Relaxed structures from a DFT study of Li on Ge's site in Ge4SeS3 (P-1)

They can include metastable forms and reference structures, such as a clean host or a free molecule. Learned potentials proposed many of the starting structures, and made any amorphous part.

A periodic cell (Ge31LiS24Se8, net moment 1 μB), relaxed in DD-RSH-CAM:
64
Lattice="2.3529 -11.3034 -0.0003 -11.5463 -0.0593 -0.0006 -3.515 2.8268 -10.6645" pbc="T T T"
Ge -1.101 -7.371 -9.503
Ge -8.032 -1.77 -9.451
Ge -6.831 -7.421 -9.412
Ge -10.264 -4.638 -9.367
Ge -2.244 -1.725 -9.441
Ge -11.488 1.013 -9.384
Ge -5.737 1.055 -9.441
Ge -4.486 -4.604 -9.345
S -9.188 -7.864 -9.073
S -3.461 -7.829 -9.104
S -8.112 0.631 -9.077
S -12.641 -5.019 -9.046
S -6.876 -4.997 -9.013
S -10.373 -2.231 -9.05
S -4.587 -2.214 -9.045
S -13.861 0.608 -9.044
S -5.191 0.656 -7.056
Se -0.573 -7.757 -6.983
S -9.738 -5.047 -7.02
S -3.937 -5.032 -7.021
Se -7.507 -2.15 -6.965
Se -1.726 -2.132 -6.958
S -10.936 0.602 -7.03
Se -6.34 -7.811 -6.939
Ge -9.614 -7.451 -6.703
Ge -3.807 -7.443 -6.731
Ge -7.382 -4.665 -6.668
Ge -1.573 -4.653 -6.675
Ge -10.781 -1.777 -6.678
Ge -5.013 -1.715 -6.668
Ge -8.568 0.96 -6.688
Ge -2.839 1.035 -6.64
Ge -4.115 -9.49 -4.037
Ge -7.678 -6.773 -3.998
Ge -1.907 -6.789 -4.039
Ge -11.129 -3.881 -3.956
Ge -5.313 -3.857 -3.995
Ge -9.936 -9.465 -3.852
Ge -8.894 -1.076 -3.925
Ge -3.162 -1.074 -3.833
S -7.529 -9.155 -3.669
S -1.806 -9.12 -3.743
Se -10.953 -6.393 -3.707
Se -5.174 -6.37 -3.739
Se -12.172 -0.718 -3.726
Se -6.377 -0.721 -3.725
S -8.771 -3.478 -3.622
S -2.958 -3.499 -3.64
S -4.6 -9.155 -1.646
S -8.058 -6.308 -1.627
S -2.308 -6.333 -1.641
S -5.836 -3.533 -1.635
S -0.081 -3.465 -1.607
S -9.302 -0.656 -1.579
Li -1.075 -9.669 -1.507
S 1.255 -9.098 -1.509
S -3.507 -0.773 -1.509
Ge -6.998 -9.521 -1.321
Ge -4.644 -6.771 -1.269
Ge -8.183 -3.927 -1.306
Ge -2.447 -3.922 -1.31
Ge -0.135 -1.04 -1.266
Ge -10.4 -6.826 -1.222
Ge -5.818 -1.119 -1.234

A periodic cell (Ge31LiS24Se8, charge +1), relaxed in DD-RSH-CAM:
64
Lattice="2.3529 -11.3034 -0.0003 -11.5463 -0.0593 -0.0006 -3.515 2.8268 -10.6645" pbc="T T T"
Ge -2.262 -1.772 -9.477
Ge -8.086 -1.738 -9.465
Ge -12.568 -7.484 -9.383
Ge -6.896 -7.338 -9.41
Ge -11.449 1.034 -9.4
Ge -10.302 -4.642 -9.321
Ge -4.632 -4.607 -9.343
Ge -5.682 0.989 -9.329
S -4.645 -2.212 -9.15
S -9.223 -7.843 -9.062
S -10.445 -2.206 -9.087
S -13.852 0.591 -9.135
S -8.088 0.694 -9.109
S -3.385 -7.903 -9.039
S -12.684 -5.073 -8.993
S -7.014 -4.935 -9.016
S -10.944 0.617 -7.05
S -9.815 -5.027 -6.964
S -4.057 -4.973 -7.038
Se -7.573 -2.09 -6.967
S -5.126 0.601 -7.022
Se -6.382 -7.757 -6.947
Se -0.553 -7.843 -6.885
Se -1.765 -2.149 -6.918
Ge -5.049 -1.799 -6.769
Ge -2.739 0.941 -6.776
Ge -9.601 -7.435 -6.67
Ge -3.889 -7.363 -6.669
Ge -1.683 -4.683 -6.655
Ge -10.771 -1.777 -6.722
Ge -8.582 1.004 -6.744
Ge -7.461 -4.61 -6.638
Ge -2.94 -1.241 -4.354
Ge -4.115 -9.528 -3.972
Ge -7.629 -6.757 -4.009
Ge -5.293 -3.818 -3.973
Ge -9.047 -1.089 -4.016
Ge -9.897 -9.484 -3.859
Ge -11.162 -3.905 -3.939
Se -6.559 -0.71 -3.831
S -7.482 -9.156 -3.703
Ge -1.82 -7.103 -3.688
Se -10.971 -6.453 -3.686
Se -5.127 -6.334 -3.743
S -2.893 -3.568 -3.681
S -8.794 -3.485 -3.699
Se -12.111 -0.754 -3.747
S -1.756 -9.697 -3.413
S -3.766 -0.024 -2.078
S -4.643 -9.174 -1.651
S -7.994 -6.272 -1.644
S -0.01 -3.505 -1.571
S -5.802 -3.362 -1.645
S -9.342 -0.655 -1.63
S 1.41 -9.11 -1.509
S -2.306 -6.357 -1.509
Ge -8.18 -3.868 -1.364
Ge -6.02 -0.91 -1.379
Ge -7.072 -9.517 -1.335
Ge -4.703 -6.775 -1.25
Ge -2.382 -3.901 -1.315
Ge -10.311 -6.841 -1.195
Ge -0.124 -1.07 -1.241
Li -0.631 -9.716 -0.473
